First-principles data

Calculations on tetragonal KGaSnS4 [I-4] (-1.5% biaxial strain in the (001) plane) with r2SCAN meta-GGA yield a lattice constant a of 6.673 Å, a lattice constant c of 8.836 Å, a density of 3.003 g/cm³, a mean distance to the nearest neighbour of 2.418 Å, a shortest distance from K to its first shell of neighbours of 3.070 Å and a longest distance from K to its first shell of neighbours of 3.070 Å. When unstrained KGaSnS4 (cubic, Pa-3) is measured, the density is 3.19 g/cm³ (X-ray density).
With r2SCAN meta-GGA, we obtain for cubic MgTiCuZn [F-43m] (at 10 GPa) a lattice constant a of 6.055 Å, a density of 6.018 g/cm³, a mean distance to the nearest neighbour of 2.622 Å, a shortest distance from Mg to its first shell of neighbours of 2.622 Å, a longest distance from Mg to its first shell of neighbours of 2.622 Å and a change in volume of -7.868 %.